[r2SCAN] CsKFe4S6 (space group Amm2): energy of formation = -0.93 eV per atom
[r2SCAN] Ag2Au (space group I4/mmm): reflectance (450 nm) = 57 %, reflectance (550 nm) = 93 %, reflectance (633 nm) = 95 %, reflectance (650 nm) = 95 %
[r2SCAN] jadeite (NaAlSi2O6) (space group C2/c): hole mass (at 14° from c) = 3.0 m_e, hole mass (at 14° from the normal to the bc plane) = 7.4 m_e, hole mass (along b) = 8.6 m_e
[r2SCAN] HfMnCu4 (space group F-43m): absorption of a small sphere in water (400 to 700 nm) = 16 μm²/μm³, absorption of a small sphere in water (700 to 1350 nm) = 5.3 μm²/μm³
[r2SCAN] Mg2HfO4 (space group Fd-3m): electrons per atom (filled shells, Hf 5d) = 1.9, band centre from the valence band top (filled shells, Hf 5d) = -2.36 eV, electrons per atom (filled shells, O 2p) = 5.2, band centre from the valence band top (filled shells, O 2p) = -1.58 eV
[r2SCAN] IrPtAg (space group P4/nmm): unscreened plasma energy of free electrons = 5.96 eV, least unscreened plasma energy over polarisations = 4.78 eV, plasmonic quality −ε1/ε2 at 633 nm = 0.80, sunlight absorbed by an opaque piece = 25 %, daylight through a 10 nm film = 16 %, width of hyperbolic range = 0.00 eV
[r2SCAN] Ca2Ga (space group P-62m): states at the Fermi level per eV per atom of its element (Ca 3d) = 0.43, states at the Fermi level per eV per atom of its element (Ga 4s) = 0.012, states at the Fermi level per eV per atom of its element (Ga 4p) = 1.26
[HSE06] Ca3Fe2Si3O12 (space group Ia-3d): sizes of the largest moments within atomic spheres (Fe) = 4.11 μB
[r2SCAN+U] Sr2NdCu2NbO8 (space group I4/mcm): electrons per atom (filled shells, Nd 5d) = 1.3, band centre from the valence band top (filled shells, Nd 5d) = -3.11 eV, electrons per atom (filled shells, Cu 3d) = 9.2, band centre from the valence band top (filled shells, Cu 3d) = -3.62 eV, electrons per atom (filled shells, Nb 4d) = 2.6, band centre from the valence band top (filled shells, Nb 4d) = -4.45 eV
[r2SCAN+U] La11V4O26 (space group P-1): states at the Fermi level = 0.22 per eV per atom
[r2SCAN + SOC] TlGaTe2 (space group I4/mcm): valence spin splitting = 0.00 meV, valence spin splitting coefficient α = 0.00 eV Å, conduction spin splitting = 0.00 meV, conduction spin splitting coefficient α = 0.00 eV Å
[r2SCAN+rVV10] Rb2Cu2ThSe4 (space group C2/m): energy above hull = 0.0 meV/atom, cohesive energy = 4.32 eV/atom, density = 5.87 g/cm³, formation energy with spin-orbit coupling = -1.306 eV/atom
[r2SCAN] GdGaO3 (space group R-3c): field gradient Vzz (Gd) = 21.1 ×10²¹ V/m², field gradient's asymmetry (Gd) = 0.00, quadrupole coupling size (Gd) = 647 MHz, highest NQR line (Gd) = 323 MHz, field gradient Vzz (Ga) = 1.35 ×10²¹ V/m², field gradient's asymmetry (Ga) = 0.00
[r2SCAN+U] PtCrTaO6 (space group P42nm): largest spin moment within a sphere = 2.40 μB, best other order less best altermagnet = -2.8 meV per magnetic atom
[r2SCAN] Ca2Au3ZnSi4 (space group P-4m2): states at the Fermi level per eV per atom of its element (Ca 3d) = 0.17, states at the Fermi level per eV per atom of its element (Au 5d) = 0.094, states at the Fermi level per eV per atom of its element (Zn 3d) = 0.014, states at the Fermi level per eV per atom of its element (Si 3p) = 0.34
[r2SCAN] Fe2Ni5Pt5 (space group C2/m): plasma frequency = 4.91 eV, rms Fermi velocity = 4.02 ×10⁵ m/s, resistivity times mean free path = 11.1 ×10⁻¹⁶ Ω m², lowest plasma frequency = 4.60 eV, highest plasma frequency = 5.18 eV, resistivity times mean free path along best axis = 9.97 ×10⁻¹⁶ Ω m²
[r2SCAN] VCrPt2 (space group P4/mmm): permittivity at 633 nm (ε1) = 12, permittivity at 633 nm (ε2) = 29
[r2SCAN] HfCo4Al (space group F-43m): magnetisation = 0.79 T, spin polarisation at Fermi level = -62 %
[r2SCAN] MoZn3 (space group Cmmm): electrons per atom (filled shells, Mo 4d) = 6.0, band centre from the Fermi level (filled shells, Mo 4d) = -1.98 eV, electrons per atom (filled shells, Zn 3d) = 10, band centre from the Fermi level (filled shells, Zn 3d) = -7.44 eV
[r2SCAN] BaRuSn4 (space group I4/mcm): interband ε2 (0.5 eV) = 35, interband ε2 (0.75 eV) = 27, interband ε2 (1 eV) = 23, interband ε2 (1.25 eV) = 26, interband ε2 (1.5 eV) = 18, interband ε2 (2 eV) = 9.7
[r2SCAN] BaZnInGa2 (space group Imm2): nearest neighbours (Zn–Ga) = 2.58 Å, nearest neighbours (Zn–In) = 2.74 Å, nearest neighbours (Ba–Ga) = 3.48 Å
[r2SCAN] ZrVCo2 (space group Pnma): nearest neighbours (V–Co) = 2.25 Å, nearest neighbours (Zr–Co) = 2.57 Å
[r2SCAN] Ti3PtN (space group R-3c): electrons per atom (filled shells, Ti 3d) = 2.7, band centre from the Fermi level (filled shells, Ti 3d) = -2.49 eV, electrons per atom (filled shells, Pt 5d) = 8.8, band centre from the Fermi level (filled shells, Pt 5d) = -4.08 eV, electrons per atom (filled shells, N 2p) = 4.2, band centre from the Fermi level (filled shells, N 2p) = -5.56 eV
[HSE06] Zn2In2S5 (space group P63mc): computed band gap = 0.86 eV [experimental value: optical gap = 2.65 eV (hexagonal, 77 K, from fundamental absorption edge)]